DFT results

Crystal & Space group & Functional & Result \\
\hline
sodium alanate & Cmcm, orthorhombic & DFT (r2SCAN) & hole mass (along b) 1.4 m_e; hole mass (along a) 1.4 m_e; hole mass (along c) 4.8 m_e \\
cesium hypophosphite & Pnma, orthorhombic & DFT (r2SCAN) & energy above hull 41 meV/atom; cohesive energy 3.85 eV/atom; density 2.96 g/cm³ \\
Se$_2$Sr & Pnma, orthorhombic & r2SCAN+rVV10 & elastic constant (C11) 86.2 GPa; elastic constant (C12) 38.3 GPa; elastic constant (C13) 31.7 GPa; elastic constant (C22) 98.2 GPa; elastic constant (C23) 26.4 GPa; elastic constant (C33) 92.4 GPa \\
Sr4CrRe2O12 & R-3m & r2SCAN+U & plasma frequency 1.21 eV; rms Fermi velocity 1.91 ×10⁵ m/s; resistivity times mean free path 67.4 ×10⁻¹⁶ Ω m²; lowest plasma frequency 0.83 eV; highest plasma frequency 1.36 eV; resistivity times mean free path along best axis 55.0 ×10⁻¹⁶ Ω m² \\